## Sn5Ge9Si2 [Cm], neutral Sn vacancy (site 2 of 5), 48-atom cell
PBEsol results
density of states within about 0.4 eV of the Fermi level: 0.175 states/eV per atom

## trigonal HfTiP [P31m]
r2SCAN+rVV10 results
density of states within about 0.4 eV of the Fermi level: 0.794 states/eV per atom

## triclinic KGeTe$_{3}$ [P$\bar{1}$], substitutional strontium on the potassium site, on 1 of 6 sublattice sites
HSE06 results
remark: doubtful: it includes the strain energy of another functional's geometry
substitution energy: -0.70 eV

## α-CaB$_{2}$H$_{8}$ [Fddd], neutral missing boron atom, 44-atom supercell
PBEsol results
calculated widest gap near the Fermi level: 4.001 eV
calculated gap between filled and empty levels: 0.217 eV

## Zr6NO [R-3], neutral Zr vacancy, 32-atom cell
r2SCAN+rVV10 results
density of states within about 0.4 eV of the Fermi level: 0.714 states/eV per atom

## rhombohedral Co$_{4}$Pd (10$\bar{1}$1) surface [R$\bar{3}$m], 4.4 Å slab
optB88-vdW results
net magnetic moment: 1.50 μB per atom

## monoclinic InGa$_{2}$Al$_{2}$P$_{5}$ [Cm], neutral missing gallium atom (site 1 of 2), 30-atom cell, chemical potentials of the pure elements
PBEsol+D3(BJ) results
remark: doubtful: it includes the strain energy of another functional's geometry
formation energy: 4.92 eV

## Ti4FePd3 [P4/mmm], (110) surface, 10.0 Å film
r2SCAN results
work function: 4.11 eV